Simulation summary

At the harmonic transition-state theory on RPBE//rev-vdW-DF2 level, the reaction MoCp(CO)2* → Mo(CO)2* + (Cp)* on Mo(110) precovered with 11.4 O per nm² (1.75 nm² cell) (remark: the layer has a lower arrangement that the search missed; the barrier may be far too high, as the path may not begin at the reactant's lowest pose) shows a log10 of the forward rate constant in s⁻¹ at 200 °C of -27.4, a log10 of the forward rate constant in s⁻¹ at 300 °C of -19.9 and a log10 of the forward rate constant in s⁻¹ at 400 °C of -14.6.
According to harmonic transition-state theory on RPBE//rev-vdW-DF2, the reaction RuH(PF2)(PF3)* → RuH(PF3)* + PF2* on Ru(0001) (remark: the barrier may be too low, as DFT didn't follow the whole path; an earlier saddle may be higher) has a log10 of the forward rate constant in s⁻¹ at 200 °C of 4.7, a log10 of the forward rate constant in s⁻¹ at 300 °C of 6.1 and a log10 of the forward rate constant in s⁻¹ at 400 °C of 7.1.
According to harmonic transition-state theory on rev-vdW-DF2, the reaction CF3CHO* → CF3CO* + H* on Rh(211) (remark: this method missed its lab check on barriers) has a log10 of the forward rate constant in s⁻¹ at 200 °C of 11.1, a log10 of the forward rate constant in s⁻¹ at 300 °C of 11.4, a log10 of the forward rate constant in s⁻¹ at 400 °C of 11.7, a log10 of the reverse rate coefficient in s⁻¹ per surface site at 300 °C, for unit coverages of the reacting species of 7.5 and a log10 of the reaction probability per gas-surface collision at 300 °C of 0.0.
At the harmonic transition-state theory on rev-vdW-DF2 level, CH2CO(ads) → CH2C(ads) + O(ads) on the Ir(111) surface (remark: this method missed its lab check on barriers) shows a log10 of the forward rate constant in s⁻¹ at 200 °C of -0.7, a log10 of the forward rate constant in s⁻¹ at 300 °C of 1.7, a log10 of the forward rate constant in s⁻¹ at 400 °C of 3.4, a log10 of the reverse rate coefficient in s⁻¹ per surface site at 300 °C, for unit coverages of the reacting species of -0.5 and a log10 of the reaction probability per gas-surface collision at 300 °C of -1.0.